Calculated properties

formula & symmetry & system & theory & remark & E$_{surf}$ [J m⁻²] & observed \\
\hline
Co(111) & Fm-3m & 22.1 Å thick & DFT-PBE & doubtful: it includes the strain energy of another functional's geometry & 2.1 & Co (Fm-3m): mean surface energy = 1.95 J/m² (solid at melting point) \\
ordered Ta$_{0.5}$Nb$_{0.5}$N(100) & Imm2 & 7.3 Å thick & PET-OMAD-S (machine-learned potential) & - & 3.0 & - \\
Bi$_2$O$_2$Te(101) & I4/mmm & 3.8 Å thick & PBE+D4 & - & 0.7 & - \\
TaGe$_2$(0001) & P6$_2$22 & 6.7 Å thick & rev-vdW-DF2 & doubtful: it includes the strain energy of another functional's geometry & 2.0 & - \\
CaF2-type CoSi$_2$(111) & - & 15.3 Å thick & RPBE & doubtful: it includes the strain energy of another functional's geometry & 1.3 & - \\
B2 TiZn(110) & - & 8.8 Å thick & DFT-PBEsol & - & 2.1 & - \\
SrCaPCl(110) & P4/mmm & 9.1 Å thick & DFT-PBEsol & - & 0.3 & - \\
CuAu-type NiPt(110) & - & 7.6 Å thick & MEAM (force field) & - & 2.2 & - \\
Ti$_2$BC(100) & P2$_1$/m & 13.1 Å thick & DFT (LDA) & doubtful: it includes the strain energy of another functional's geometry & 2.0 & - \\
beta-Mg$_2$P$_2$O$_7$(110) & - & 5.0 Å thick & MACE-MPA-0 (machine-learned potential) & - & 0.6 & - \\
B19 TiPt & Pmma & (100) surface, 9.3 Å film & DFT-PBE & - & 1.8 & - \\
CdHgSTe(11-20) & R3m & 8.9 Å thick & Stillinger-Weber (force field) & - & 0.6 & - \\
LaCuAl$_3$(100) & I4mm & 4.3 Å thick & PET-OMat-S (machine-learned potential) & - & 1.2 & - \\
ordered In$_{0.5}$Ga$_{0.5}$Sb(11-20) & P3m1 & 4.5 Å thick & DFT-PBEsol & - & 0.4 & - \\
TiVC$_2$(110) & P4/mmm & 6.3 Å thick & DFT-PBEsol & - & 1.6 & - \\
AgBiOTe & P4/nmm & (100) surface, 8.1 Å film & DFT-PBE & doubtful: it includes the strain energy of another functional's geometry & 0.4 & - \\
LiNbO3-type ZnGeO$_3$(11-20) & R3c & 7.5 Å thick & PBEsol+D3 & doubtful: it includes the strain energy of another functional's geometry & 1.7 & - \\
beta-TaNO(001) & - & 5.1 Å thick & PET-OMat-S+D3(BJ) (machine-learned potential) & - & 2.0 & - \\
NiFe & Pmma & (001) surface, 12.9 Å film & DFT-PBEsol & - & 2.4 & - \\
CdSiBi$_2$(110) & I-42d & 9.2 Å thick & PET-OMat-S+D3(BJ) (machine-learned potential) & - & 0.4 & - \\
CaMnCoP2 & I-4m2 & (100) surface, 7.6 Å film & PET-OMat-S (machine-learned potential) & - & 1.5 & - \\
L11 PtPd & R-3m & (11-20) surface, 5.6 Å film & DFT-r2SCAN & doubtful: it includes the strain energy of another functional's geometry & 2.0 & - \\
NiCu$_5$(001) & P2/m & 18.7 Å thick & SevenNet-0 (machine-learned potential) & - & 1.2 & - \\
CoNi$_2$Cu(110) & Pmm2 & 8.0 Å thick & SevenNet-0 (machine-learned potential) & - & 1.6 & - \\
monoclinic ZrO$_2$(010) & - & 7.8 Å thick & MACE-MPA-0 (machine-learned potential) & - & 2.1 & ZrO2 (monoclinic, P21/c): mean surface energy = 2.9 J/m² (surface enthalpy, hydrated surface, averaged over facets, calorimetry on nanoparticles) \\
Fe2As & P4/nmm & (001) surface, 11.5 Å film & PET-OMat-S (machine-learned potential) & - & 0.7 & - \\
TiO$_2$(001) & Pnma & 9.0 Å thick & DFT-PBE & doubtful: it includes the strain energy of another functional's geometry & 0.6 & TiO2 (rutile, P42/mnm): mean surface energy = 2.2 J/m² (surface enthalpy) \\
InCu$_3$O$_2$(0001) & R-3m & 13.1 Å thick & DFT-PBE & - & 0.1 & - \\
W$_2$Mo(010) & Fmmm & 8.9 Å thick & DFT-PBEsol & - & 3.4 & - \\
rutile GeO$_2$(110) & P4$_2$/mnm & 12.5 Å thick & DFT-PBEsol & - & 1.0 & - \\
CrTiHfN$_3$(010) & Imm2 & 6.5 Å thick & MACE-MPA-0 (machine-learned potential) & - & 1.3 & - \\
KH & Fm-3m & (001) surface, 5.6 Å film & PET-OMat-S+D3(BJ) (machine-learned potential) & - & 0.2 & - \\